[r²SCAN+rVV10] free-standing ZrO2 slab (parent phase: antipolar orthorhombic Pbca, orientation: (211), cation layers: 5), indexed in a 10.1 × 5.3 × 5.1 Å basis, double-sided H2O adsorption, 4 per side per 91 Å² cell (remark: not checked against measurements; sensitive to the arrangement of H): absolute difference in E_vac between the top and bottom surfaces = 0.00 eV, ionisation energy change ΔIE from the bare film (bulk band-edge reference, two-face average) = -1.00 eV
[r²SCAN] amorphous InGaZnO4 quenched at 270 K/ps, O atom (bonded to 2 Ga and 1 Zn; 3.53 Å from the defect) at an O vacancy (charge 0; the missing O was bonded to 2 In and 2 Zn; nearest metals In at 1.4 Å, Zn at 2.0 Å, Zn at 2.0 Å, Zn at 3.3 Å and Ga at 3.3 Å) (remark: such values missed their lab check; a learned potential made the glass; the structure isn't a minimum in HSE06; includes a lasting rearrangement of the glass): ¹⁷O QCC (C_Q) = 5.49 MHz, asymmetry ηQ of the quadrupole coupling tensor = 0.55
[rev-vdW-DF2 with HSE06 band edges] cubic SrTiO3, strontium-site lanthanum (LaSr), atoms exchanged with reservoirs of the pure elements (remark: not checked against measurements): ΔHf (EF = E_VBM + Eg/2) = -2.28 eV, stable charge state q at midgap EF = 1 e
[PBEsol ΔSCF on r²SCAN+rVV10 geometries] bare Ru(0001), B atom (in BCl2; bonded to 2 Cl, and to 3 Ru of the surface) of the adsorbed product of the step BCl3 → BCl2* + Cl*, coverage 0.99 per nm² (remark: not checked against measurements; the product may have lower forms): shift in B 1s core ionisation energy (binding energy plus adsorbate-free surface work function) relative to boron attached to 3 Cl in BCl3 gas = -4.41 eV
[HISS] N on O's site in amorphous In-Zn oxide (In:Zn = 1:1), at an O site originally bonded to Zn at 1.93 Å, Zn at 1.95 Å, In at 2.05 Å, Zn at 2.18 Å, Fermi level at the conduction band minimum, against ½N2 and ½O2 (remark: a learned potential made the glass; not checked against measurements, and a related check on crystals missed; a single hole may be bound too weakly; one site in one model): E_f (q = 0) = 5.03 eV
[CCSD(T)//ωB97X-D3(BJ)] gas-phase ion-pair formation e⁻ + SiMe2 → SiMe⁺ + CH3⁻ + e⁻ (remark: not checked against measurements): thermochemical onset at 0 K = 10.09 eV
[r²SCAN + transition-state theory with a kT/h prefactor] N DB (backed by 2 Si) near the Si(001)/nitrided SiO2 interface, 1.9 Å into the amorphous SiO2 from interface 2, total charge +1, reaction: N-H → bare N + H in a nearby bond (remark: one path at one site in one model; a carrier stays in the bands, so the reacting atoms have another charge; not checked against measurements): log10 of the ZPE-corrected forward rate constant in s⁻¹ at 125 °C = -30.9, log10 of the ZPE-corrected forward rate constant in s⁻¹ at 400 °C = -12.8, decadic logarithm of the ZPVE-corrected rate constant of the reverse reaction in s⁻¹ at 125 °C = 5.6, decadic logarithm of the ZPVE-corrected rate constant of the reverse reaction in s⁻¹ at 400 °C = 8.8
[r²SCAN on r²SCAN+rVV10 geometries] hydroxylated α-Al2O3(0001) surface with 15.3 bridging OH groups per nm², surface O atom (bonded to 2 Al, and to Si of the adsorbate; accepting an H bond from O; 0.2 Å above the adsorbate-free surface's top heavy atom) beside the adsorbed product of the step O-H* + Si(nPr)Cl3 → O-Si(nPr)Cl2* + HCl, adsorbed at a surface density of 0.73 × 10¹⁴ per cm² (remark: the product may have lower forms): initial-state Bader charge of O (no core hole) = -1.62 e, Q_Bader of O (final state, incl. core-hole charge) = -0.93 e
[GGA-PBEsol] wurtzite Al0.67Sc0.33N with Ga on 8.33% of the cation sites, (0001) film at +1% biaxial strain, one quasi-random Al28Sc16Ga4N48 cell, single domain (remark: the same calculation in r2SCAN+rVV10 missed its lab check): effective piezoelectric coefficient d33,f of a clamped film along the film normal = 18.35 pm/V
[HSE06 on r²SCAN geometries] amorphous In-Ga-Zn-O (In:Ga:Zn = 1:1:2), O atom (bonded to 2 Ga and 1 Zn at 1.84 to 1.92 Å), quenched, defect-free, sample ID 2 (remark: such values missed their lab check; a learned potential made the glass): ¹⁷O QCC (C_Q) = 3.86 MHz
[rev-vdW-DF2] adsorbed CH3CH(CH3)N on Al-terminated θ-CuAl2(001): net Bader charge of the adsorbate = -1.66 e, adsorption-induced work function change at a coverage of one adsorbate per 1.46 nm² = -0.32 eV, highest harmonic wavenumber of the adsorbate = 3008 cm-1
[r²SCAN] amorphous In-Zn-O with In:Zn = 1:3, Zn atom (bonded to 5 O; to 4 O without the defect; 3.70 Å from the defect) at interstitial H (charge -1; as H on metal; nearest metals Zn at 1.6 Å, Zn at 1.9 Å, In at 2.7 Å, Zn at 2.9 Å and Zn at 2.9 Å) (remark: not checked against measurements; a learned potential made the glass; usually not the lowest form at this charge; includes a lasting rearrangement of the glass; without the cell's charged background, about 0.2 eV higher per unit of positive charge; with the core hole its sign may differ): ΔEB(Zn 1s, initial state) with respect to the pristine-film Zn average = 0.05 eV, defect-induced initial-state shift in the Zn 1s binding energy of the same atom = 0.00 eV
[rev-vdW-DF2] tin incorporated at one Al lattice site 1.1 Å beneath the Al3Ta(110) surface (Al-terminated) (remark: this method missed its lab check on pure metals): ΔE_sub for host + α-Sn(s) → Sn-substituted host + Al(s) = 0.68 eV, solute segregation energy (zero at the corresponding site 4.0 Å deep, negative where this site is more stable) = -0.66 eV
[harmonic transition-state theory on r²SCAN+rVV10//rev-vdW-DF2] the reaction NH3* + O* → NH2* + OH* on Si-terminated NbSi2(10-12) (remark: the same calculation in rev-vdW-DF2 missed its lab check on barriers; the barrier may be too low, as DFT didn't follow the whole path): lg(k_rev/s⁻¹) at 300 °C, site-normalised, unit coverages = 5.8
[RPBE//rev-vdW-DF2] Mo(110) surface reaction step Zn(C2H5)2F(s) + MoF5(s) → Mo(C2H5)F5(s) + Zn(C2H5)F(s), with (s) denoting an adsorbed surface species (remark: a bond is so stretched that an adsorbate may be little more than its pieces; the barrier may be far too high, as the path may not begin at the reactant's lowest pose; only an estimate, as no saddle converged; a reactant or product has no intact minimum): transition-state energy relative to the separately adsorbed reactants = 1.16 eV
[r²SCAN] Ta [P42/mnm], Ru migration by the interstitial mechanism: QTAIM (Bader) net atomic charge of Ru at the saddle point = -1.56 e, Ru magnetic moment at the saddle point = 0.0 μ_B, relaxation volume at the saddle point = 20.8 Å^3, nearest ruthenium-tantalum distance at the transition state = 2.38 Å